Mn₂Co₄GaPb in R-3m, no. 166 by MACE-MPA-0 (machine-learned potential) → mean atomic volume 13.2 Å³/atom
YInGa₂O₆ in Cm, no. 8 by SevenNet-l3i5 (machine-learned potential) → enthalpy of formation -2.10 eV atom⁻¹